Task: estimate the r2SCAN+SOC result for a neutral nitrogen self-interstitial in Hf1 N8 Ti7 (Cmmm, no. 65) (simulation box of 32 atoms).
Answer: density of states within about 0.4 eV of the Fermi level 0.375 states/eV per atom

Task: estimate the DFT (PBEsol) result for a neutral gallium-on-indium antisite defect in Ba5 Ga2 In1 (I4/mcm, no. 140) (simulation box of 32 atoms) (remark: doubtful: it relaxed to a cell whose proportions differ from the given one's by over 8%).
Answer: density of states within about 0.4 eV of the Fermi level 1.184 states/eV per atom

Task: estimate the DFT (PBEsol) result for a neutral Mn vacancy in MnFe2Ni (P-6m2) (36-atom cell) (remark: doubtful).
Answer: density of states within about 0.4 eV of the Fermi level 1.271 states/eV per atom, spin polarisation near the Fermi level -12.41 %, net spin moment of the cell 19.23 μB and largest spin moment on one atom 1.456 μB

Q: What does r2SCAN meta-GGA give for Pb substituting for Al (next to 6 Al, 4 Co and 4 Ni) in RuCoNiAl3 (P4mm) (1 in 12)?
A: The density of states within about 0.4 eV of the Fermi level is 0.391 states/eV per atom, the spin polarisation near the Fermi level is 4.65 %, the net spin moment of the cell is 1.931 μB and the largest spin moment on one atom is 0.691 μB.

Task: estimate the r2SCAN meta-GGA result for Hf3Zr3CN3 (Cm).
Answer: density of states within about 0.4 eV of the Fermi level 0.475 states/eV per atom

Task: estimate the HSE06 hybrid DFT result for a neutral Sr vacancy (site 2 of 2) in Sr2Ag2PBi (P3m1) (24-atom cell).
Answer: density of states within about 0.4 eV of the Fermi level 0.183 states/eV per atom

Q: What does DFT (PBEsol) give for a neutral vacant iridium site in Ir1 Pd2 Zn5 (I4/mmm, no. 139) (simulation box of 32 atoms)?
A: The density of states within about 0.4 eV of the Fermi level is 0.304 states/eV per atom.

Q: What does HSE06 hybrid DFT give for Ge5 Sn3 (Cm, no. 8)?
A: The density of states within about 0.4 eV of the Fermi level is 0.043 states/eV per atom.

Q: What does vdW-DF2 give for the neutral hydrogen interstitial in O1 V1 (P4/nmm, no. 129) (simulation box of 32 atoms) (remark: doubtful: the cells may differ in a second way, such as a distortion that only some of them made, so their differences needn't come from the stated change)?
A: The density of states within about 0.4 eV of the Fermi level is 0.547 states/eV per atom.

Q: What does DFT (PBEsol) give for Ga2 Ge1 Rh2 (C2/m, no. 12)?
A: The density of states within about 0.4 eV of the Fermi level is 0.510 states/eV per atom.

Task: estimate the DFT (PBEsol) result for Ga5 Mg1 (C2/m, no. 12).
Answer: density of states within about 0.4 eV of the Fermi level 0.364 states/eV per atom

Q: What does r2SCAN meta-GGA give for Ir2 Sn1 U2 (P4/mbm, no. 127)?
A: The density of states within about 0.4 eV of the Fermi level is 1.262 states/eV per atom, the spin polarisation near the Fermi level is 50.52 % and the largest spin moment on one atom is 1.791 μB.